First-principles data

compound	space group	functional	remark	mixing enthalpy with respect to P-6m2 Sr2Zn3Al and P-6m2 Sr2Hg3Al [meV/atom]
Sr2ZnHg2Al	P-6m2, hexagonal	SG4	doubtful: the cell and its end members may not have kept one structure	-22.05